DFT results

AgPb2ClBr4(100) slab [#12], d_slab = 11.9 Å | r²SCAN | calculated direct band gap 2.442 eV